Simulation summary

Task: estimate the PBEsol result for Ga₄Al₂As₃P₃ (P3m1, No. 156).
Answer: mean electron effective mass 0.18 electron masses

Q: What does PET-OMAD-S (machine-learned potential) give for V₂In (I4/mmm, No. 139) (remark: without LO-TO splitting)?
A: The highest zone-center phonon frequency is 277 cm⁻¹.

Q: What does r²SCAN give for SrVNO₂ (Ima2, No. 46)?
A: The computed band gap is 1.7 eV.

Task: estimate the LAK result for BaSrPdPtH₈ (Cm, No. 8).
Answer: mean electron effective mass 0.36 electron masses

Task: estimate the r²SCAN result for Ga₂AlNP₂ (P3m1, No. 156) (biaxial ε_∥ = +3%, (0001) plane).
Answer: lattice constant a 3.762 Å, lattice constant c 8.787 Å, density 3.738 g/cm³, mean distance to the nearest neighbour 2.162 Å, shortest distance from P to its first shell of neighbours 2.323 Å and longest distance from P to its first shell of neighbours 2.342 Å

Task: estimate the r2SCAN+D3(BJ)+SOC result for HgSnAs₂ (I4̄2d, No. 122).
Answer: formation energy -0.1 eV per atom

Q: What does PBEsol give for Er₂BiTe (R3̄m, No. 166) (at 4.5 GPa)?
A: The mean Fermi velocity is 0.422 10⁵ m/s, the spin polarisation near the Fermi level is -96.44 % and the largest spin moment on one atom is 2.494 μB.

Task: estimate the r²SCAN result for trirutile zinc tantalate (-1.5% [001] uniaxial strain).
Answer: lattice constant a 4.764 Å, lattice constant c 9.051 Å, density 8.459 g/cm³, mean distance to the nearest neighbour 1.988 Å, shortest distance from O to its first shell of neighbours 1.969 Å and longest distance from O to its first shell of neighbours 2.109 Å

Q: What does PBEsol give for Sb2SO6 (C2/c) (-0.75% biaxial strain in the (010) plane) (remark: without LO-TO splitting)?
A: The highest zone-center phonon frequency is 1122 cm⁻¹.

Q: What does PBEsol give for AuBiAs (P3m1, No. 156) (remark: without LO-TO splitting)?
A: The highest zone-center phonon frequency is 151 cm⁻¹.

Q: What does PBEsol give for SnCd4Se2Te3 (R3m)?
A: The volume is 26 Å³ per atom.

Task: estimate the rVV10 result for CaAgSCl (R3m).
Answer: mean electron effective mass 0.33 electron masses

Task: estimate the PBEsol result for Hf₂Ge₂SeS (P4mm, No. 99).
Answer: volume 18 Å³ per atom

Task: estimate the optB88-vdW+U result for ZnIn2S2Se2 (P1) (at 4 GPa).
Answer: computed smallest direct gap 1.303 eV

Q: What does PBEsol+DMFT give for Fe₃GeAl₂ (P4/mmm, No. 123)?
A: The largest lasting moment of a d shell in the paramagnet is 0.499 μB, the largest instantaneous moment of a d shell is 1.686 μB and the mass enhancement of the quasiparticles is 1.555.

Task: estimate the LDA result for Sr₂Zn₂BiSbF₂ (P4mm, No. 99).
Answer: computed band gap 0.0 eV